Computed values

When C4H9PO4Se (Pc) (at p = 2 GPa) is calculated with DD-r²SCANH, the computed electronic band gap is 6.52 eV.
We ran DFT-HSE06 on Pb2MnWO6 (lead manganese tungstate) (P21/c) (remark: not the ground state) and found that its computed electronic band gap is 2.45 eV.
When a sheet of Sn2S3Se is calculated with GW (G0W0 from PBEsol), the computed electronic band gap is 2.43 eV.
When Ag6InSb (I4/mmm) is calculated with DFT-HSE06, the computed electronic band gap is 0.00 eV.
When Cd5MgTe5S (Cm) (lattice parameters set to Ca5MgTe5S values) is calculated with DFT-r2SCAN, the computed electronic band gap is 0.68 eV.
We ran DFT-HSE06 on Gd3In5O12 (Ia-3d) and found that its computed electronic band gap is 3.38 eV.
We ran DFT-PBEsol on Pt2Ni3B2 (C2/m) (at p = 3 GPa) and found that its computed electronic band gap is 0.00 eV.
When ordered Hg0.4Zn0.6S0.8Te0.2 (R3m) is calculated with M08-SO, the computed electronic band gap is 1.41 eV.